- adsorbate-free Cu (111) facet, surface Cu atom (bonded to 9 Cu, and to N of the adsorbate; 0.2 Å above the adsorbate-free surface's top heavy atom; one of 2 alike) beside the adsorbed product of the step SiH3(NiPr2) → SiH3* + NiPr2*, areal coverage of 1.14 per square nanometer: r²SCAN ΔSCF on r²SCAN+rVV10 geometries (remark: its lab check passed, but had no case like this; the product may have lower forms) Cu 2p3/2 binding energy (referenced to the Fermi level, calibrated to one measured line) 932.46 eV, ΔEB(Cu 2p3/2) relative to the substrate line -0.35 eV, initial-state term of ΔEB(Cu 2p3/2) relative to the substrate line -0.26 eV, Cu 2p3/2 core-level shift from the substrate line (final-state part only) -0.09 eV